Computed values

Formula & System & Theory & Remark & Electronic energy of the triplet relative to the quintet [eV] \\
\hline
gaseous RuO & name: ruthenium monoxide & r2SCAN-D4//ωB97X-D3(BJ) & the triplet is spin-contaminated, so the true gap may differ much & 0.67 \\
gaseous MoCl(CO)⁻ & quintet, anion of: carbonylchloromolybdenum & B2GP-PLYP-D3(BJ)//ωB97X-D3(BJ) & the triplet is spin-contaminated, so the true gap may differ much & 0.38 \\